Computed values

PET-OMAD-S (machine-learned potential) predicts that TiCu$_{2}$ (P6/mmm) has a cell volume per atom of 12.7 Å³ per atom.
LDA gives SnGe$_{3}$ (P$\bar{4}$m2) a cell volume per atom of 25.4 Å³ per atom.
PET-OMat-S (machine-learned potential) gives Mn$_{2}$GaBi$_{3}$ (P$\bar{4}$m2) a cell volume per atom of 22.8 Å³ per atom.
PBEsol gives Mn$_{2}$InGe (I4mm) a cell volume per atom of 14.6 Å³ per atom.
PBEsol gives Ge$_{3}$Se$_{5}$O (P1) a cell volume per atom of 24.4 Å³ per atom.
PBEsol predicts that Ca2Ge2PAs3 (C2) has a cell volume per atom of 24.1 Å³ per atom.
HSE06+D3(BJ) predicts that Pt$_{3}$SeS$_{3}$Te$_{2}$ (P3m1) (-1.2% isotropic strain within the (0001) plane) has a cell volume per atom of 18.7 Å³ per atom.
HSE06 predicts that CaFeMnGe$_{2}$ (I$\bar{4}$m2) has a cell volume per atom of 19.2 Å³ per atom.